DFT results

An O atom (bonded to 1 In and 2 Ga; 2.42 Å from the defect) at an O vacancy with one H 4.3 Å away (charge +1; as H on metal; the missing O was bonded to 1 In and 2 Ga; the metals nearest to the vacant site are Ga at 1.9 Å, In at 2.0 Å, Ga at 2.3 Å, In at 2.9 Å and Ga at 3.5 Å) in amorphous In-Ga oxide (In:Ga = 1:2) was studied in DFT-r2SCAN (remark: such values missed their lab check; a learned potential made the glass), where its C_Q (e²qQ/h) of ¹⁷O equals 5.87 MHz and its quadrupolar asymmetry parameter η$_Q$ equals 0.14. Within DFT-r2SCAN, an O atom (bonded to 2 Ga and 1 Zn; 3.11 Å from the defect) at interstitial H (charge +1; as a hydroxyl; nearest metals Ga at 2.3 Å, Ga at 2.4 Å, Ga at 2.7 Å, Ga at 2.9 Å and Ga at 3.1 Å) in amorphous Ga-Zn-O with Ga:Zn = 5:1 (remark: such values missed their lab check; a learned potential made the glass) is found to have a C_Q (e²qQ/h) of ¹⁷O of 5.87 MHz and a quadrupolar asymmetry parameter η$_Q$ of 0.58. Within HSE06 on r2SCAN geometries, an O atom (bonded to 1 In and 3 Zn; to 4 Zn without the defect; 2.95 Å from the defect) at an O vacancy (charge +2; the missing O was bonded to 1 In and 2 Zn; nearest metals Zn at 2.2 Å, In at 2.2 Å, Zn at 2.2 Å, Zn at 2.5 Å and Zn at 2.8 Å) in amorphous In-Zn-O with In:Zn = 1:3 (remark: such values missed their lab check; a learned potential made the glass) is found to have a C_Q (e²qQ/h) of ¹⁷O of 1.83 MHz. Within LAK on r2SCAN geometries, an O atom (bonded to 3 In and 1 Ga; to 2 In and 1 Ga without the defect; 2.85 Å from the defect) at an O vacancy holding two H (charge +2; as one H on metal and a hydroxyl; the missing O was bonded to 3 In and 1 Ga; nearest metals In at 2.0 Å, In at 2.2 Å, Ga at 2.4 Å, In at 2.8 Å and In at 3.8 Å) in amorphous In-Ga-O with In:Ga = 1:1 (remark: such values missed their lab check; a learned potential made the glass) is found to have a C_Q (e²qQ/h) of ¹⁷O of 2.24 MHz. Within DFT-r2SCAN, an O atom (bonded to 2 Ga and 1 Zn; 3.30 Å from the defect) at interstitial H (charge +1; as a hydroxyl; nearest metals Zn at 2.3 Å, Ga at 2.3 Å, Zn at 2.4 Å, Ga at 2.6 Å and Ga at 2.6 Å) in amorphous Ga-Zn oxide (Ga:Zn = 1:1) (remark: such values missed their lab check; a learned potential made the glass) is found to have a C_Q (e²qQ/h) of ¹⁷O of 3.97 MHz and a quadrupolar asymmetry parameter η$_Q$ of 0.59. An O atom (bonded to 2 In and 2 Zn; 3.37 Å from the defect) at an O vacancy holding one H (charge -1; as H on metal; the missing O was bonded to 3 In; nearest metals In at 2.1 Å, In at 2.6 Å, In at 2.6 Å, Ga at 2.6 Å and Ga at 3.1 Å) in amorphous mixed oxide of indium, gallium and zinc in the atomic proportions 2:1:3 was studied in DFT-r2SCAN (remark: such values missed their lab check; a learned potential made the glass; the structure isn't a minimum in HSE06; it may ionize in a larger cell; metals trap two of the electrons, and in HSE06 such forms are almost never as stable as charge +1), where its C_Q (e²qQ/h) of ¹⁷O equals -1.90 MHz and its quadrupolar asymmetry parameter η$_Q$ equals 0.23. An O atom (bonded to 3 In and 1 Zn; 2.96 Å from the defect) at an O vacancy with one H 4.6 Å away (charge +1; as H on metal; the missing O was bonded to 1 In and 3 Zn; the metals nearest to the vacant site are Zn at 1.9 Å, Zn at 2.3 Å, In at 2.6 Å, Zn at 2.9 Å and Ga at 3.2 Å) in non-crystalline InGaZnO$_4$ formed by cooling at 270 kelvin per picosecond was studied in DFT-r2SCAN (remark: such values missed their lab check; a learned potential made the glass; includes a lasting rearrangement of the glass), where its C_Q (e²qQ/h) of ¹⁷O equals -2.05 MHz and its quadrupolar asymmetry parameter η$_Q$ equals 0.64. An O atom (bonded to 2 Ga and 1 Zn; 2.97 Å from the defect) at an O vacancy (charge +2; the missing O was bonded to 2 In, 1 Ga and 1 Zn; nearest metals In at 2.3 Å, In at 2.6 Å, Zn at 2.7 Å, Ga at 2.7 Å and In at 3.4 Å) in amorphous In-Ga-Zn oxide (In:Ga:Zn = 2:3:1) was studied in HSE06 on r2SCAN geometries (remark: such values missed their lab check; a learned potential made the glass), where its C_Q (e²qQ/h) of ¹⁷O equals 6.25 MHz. An O atom (bonded to 3 Ga; 3.47 Å from the defect) at interstitial H (charge -1; as a hydroxyl; nearest metals Ga at 2.4 Å, Ga at 2.7 Å, In at 2.7 Å, Ga at 2.8 Å and In at 3.2 Å) in amorphous In-Ga-O with In:Ga = 1:5 was studied in LAK on r2SCAN geometries (remark: such values missed their lab check; a learned potential made the glass; it may ionize in a larger cell; metals trap two of the electrons, and in HSE06 such forms are almost never as stable as charge +1), where its C_Q (e²qQ/h) of ¹⁷O equals 5.97 MHz. Within LAK on r2SCAN geometries, an O atom (bonded to 2 In and 2 Ga; 3.99 Å from the defect) at interstitial H (charge -1; as a hydroxyl; nearest metals In at 2.4 Å, Ga at 2.6 Å, In at 2.6 Å, In at 2.7 Å and In at 2.8 Å) in amorphous In-Ga-O with In:Ga = 3:1 (remark: such values missed their lab check; a learned potential made the glass; it may ionize in a larger cell; metals trap two of the electrons, and in HSE06 such forms are almost never as stable as charge +1) is found to have a C_Q (e²qQ/h) of ¹⁷O of -2.72 MHz. An O atom (neighbours Ga at 1.87 Å (which has 4 O), Zn at 1.89 Å (3 O), Zn at 1.99 Å (4 O), Zn at 2.37 Å (4 O); 2.66 Å from the defect) at an O vacancy (charge +2; the missing O was bonded to 1 Ga and 2 Zn; nearest metals Zn at 2.2 Å, Zn at 2.3 Å, Ga at 2.7 Å, Ga at 3.1 Å and Zn at 3.3 Å) in amorphous Ga-Zn oxide (Ga:Zn = 1:5) was studied in DFT-r2SCAN (remark: such values missed their lab check; a learned potential made the glass; includes a lasting rearrangement of the glass), where its C_Q (e²qQ/h) of ¹⁷O equals 3.65 MHz and its quadrupolar asymmetry parameter η$_Q$ equals 0.40. Within HSE06 on r2SCAN geometries, an O atom (bonded to 1 In, 1 Ga and 1 Zn; 3.35 Å from the defect) at an O vacancy (charge +2; the missing O was bonded to 1 In, 1 Ga and 1 Zn; nearest metals Ga at 2.4 Å, Zn at 2.6 Å, In at 2.6 Å, Ga at 2.8 Å and Ga at 2.9 Å) in amorphous mixed oxide of indium, gallium and zinc in the atomic proportions 1:4:1 (remark: such values missed their lab check; a learned potential made the glass) is found to have a C_Q (e²qQ/h) of ¹⁷O of 5.72 MHz. Within LAK on r2SCAN geometries, an O atom (bonded to 2 Ga and 2 Zn; 2.92 Å from the defect) at an O vacancy (charge 0; the missing O was bonded to 2 Ga and 1 Zn; nearest metals Ga at 1.4 Å, Ga at 1.7 Å, Zn at 2.1 Å, Ga at 3.5 Å and Ga at 3.8 Å) in amorphous Ga-Zn-O with Ga:Zn = 2:1 (remark: such values missed their lab check; a learned potential made the glass; the sign means little, as η is near 1) is found to have a C_Q (e²qQ/h) of ¹⁷O of 2.87 MHz. An O atom (neighbours In at 2.09 Å (which has 6 O), In at 2.19 Å (6 O), In at 2.20 Å (6 O), In at 2.30 Å (5 O); 2.88 Å from the defect) at an O vacancy (charge +2; the missing O was bonded to 4 In; nearest metals In at 1.8 Å, In at 2.3 Å, In at 2.5 Å, In at 2.8 Å and Ga at 3.5 Å) in amorphous In-Ga-O with In:Ga = 2:1 was studied in HSE06 on r2SCAN geometries (remark: such values missed their lab check; a learned potential made the glass; includes a lasting rearrangement of the glass), where its C_Q (e²qQ/h) of ¹⁷O equals -2.55 MHz and its quadrupolar asymmetry parameter η$_Q$ equals 0.71. Within HSE06 on r2SCAN geometries, an O atom (bonded to 2 In and 1 Zn; to 1 In, 1 Ga and 1 Zn without the defect; 2.72 Å from the defect) at an O vacancy holding two H (charge 0; as two H on metals; the missing O was bonded to 2 In and 2 Ga; nearest metals Ga at 1.6 Å, Ga at 1.9 Å, In at 2.9 Å, In at 3.4 Å and In at 3.5 Å) in amorphous In-Ga-Zn oxide (In:Ga:Zn = 3:2:1) (remark: such values missed their lab check; a learned potential made the glass; includes a lasting rearrangement of the glass) is found to have a C_Q (e²qQ/h) of ¹⁷O of -5.01 MHz. An O atom (bonded to 3 Ga; 3.68 Å from the defect) (the lower in coupling of 2 such) at an O vacancy holding two H (charge 0; as two H on metals; the missing O was bonded to 3 Ga; nearest metals Ga at 1.9 Å, Ga at 2.2 Å, Ga at 2.6 Å, Ga at 2.7 Å and Ga at 2.9 Å) in amorphous Ga2O3 was studied in LAK on r2SCAN geometries (remark: such values missed their lab check; a learned potential made the glass), where its C_Q (e²qQ/h) of ¹⁷O equals 5.46 MHz. Within r2SCAN with semicore states, an O atom (bonded to 1 In and 3 Zn at 1.94 to 2.13 Å) in amorphous In-Zn oxide (In:Zn = 1:5) (defect-free, quenched sample 4) (remark: such values missed their lab check; a learned potential made the glass) is found to have a C_Q (e²qQ/h) of ¹⁷O of 1.74 MHz. An O atom (bonded to 1 In and 3 Zn; 3.37 Å from the defect) at an O vacancy with one H 4.1 Å away (charge -1; as H on metal; the missing O was bonded to 2 In and 2 Zn; the metals nearest to the vacant site are Zn at 1.6 Å, In at 1.8 Å, In at 2.5 Å, In at 3.1 Å and Zn at 3.3 Å) in amorphous In-Zn-O with In:Zn = 1:1 was studied in DFT-r2SCAN (remark: such values missed their lab check; a learned potential made the glass; metals trap two of the electrons, and in HSE06 such forms are almost never as stable as charge +1), where its C_Q (e²qQ/h) of ¹⁷O equals 3.19 MHz and its quadrupolar asymmetry parameter η$_Q$ equals 0.87. Within DFT-r2SCAN, an O atom (bonded to 2 Ga and 1 Zn; 2.84 Å from the defect) at interstitial H (charge +1; as a hydroxyl; nearest metals Zn at 2.3 Å, Ga at 2.3 Å, Zn at 2.8 Å, Ga at 2.9 Å and Ga at 3.0 Å) in amorphous In-Ga-Zn oxide (In:Ga:Zn = 1:3:2) (remark: such values missed their lab check; a learned potential made the glass; includes a lasting rearrangement of the glass) is found to have a C_Q (e²qQ/h) of ¹⁷O of 5.77 MHz and a quadrupolar asymmetry parameter η$_Q$ of 0.37. An O atom (bonded to 1 Ga and 3 Zn; 2.86 Å from the defect) at an O vacancy holding one H (charge -1; as H on metal; the missing O was bonded to 1 Ga and 2 Zn; nearest metals Ga at 1.8 Å, Zn at 1.9 Å, Zn at 2.5 Å, Ga at 2.9 Å and Zn at 3.4 Å) in amorphous mixed oxide of indium, gallium and zinc in the atomic proportions 1:3:6 was studied in LAK on r2SCAN geometries (remark: such values missed their lab check; a learned potential made the glass; it may ionize in a larger cell; metals trap two of the electrons, and in HSE06 such forms are almost never as stable as charge +1), where its C_Q (e²qQ/h) of ¹⁷O equals -1.93 MHz. An O atom (bonded to 2 In and 2 Zn at 2.04 to 2.13 Å) in amorphous In-Zn oxide (In:Zn = 1:2) (defect-free, quenched sample 5) was studied in LAK on r2SCAN geometries (remark: such values missed their lab check; a learned potential made the glass), where its C_Q (e²qQ/h) of ¹⁷O equals -1.56 MHz. An O atom (bonded to 3 In and 1 Zn at 2.02 to 2.44 Å) in amorphous In-Zn-O with In:Zn = 5:1 (non-defective cell, melt-quench realization 7) was studied in r2SCAN with semicore states (remark: such values missed their lab check; a learned potential made the glass; the sign means little, as η is near 1), where its C_Q (e²qQ/h) of ¹⁷O equals -2.84 MHz. An O atom (bonded to 3 Ga at 1.84 to 1.96 Å) in amorphous Ga-Zn-O with Ga:Zn = 1:2 (non-defective cell, melt-quench realization 5) was studied in LAK on r2SCAN geometries (remark: such values missed their lab check; a learned potential made the glass), where its C_Q (e²qQ/h) of ¹⁷O equals 3.97 MHz. Within LAK on r2SCAN geometries, an O atom (bonded to 3 In; to 4 In without the defect; 2.97 Å from the defect) at interstitial H (charge +1; as a hydroxyl; nearest metals In at 2.6 Å, In at 2.6 Å, Zn at 2.7 Å, In at 2.8 Å and In at 3.3 Å) in amorphous mixed oxide of indium, gallium and zinc in the atomic proportions 10:1:1 (remark: such values missed their lab check; a learned potential made the glass) is found to have a C_Q (e²qQ/h) of ¹⁷O of 4.55 MHz.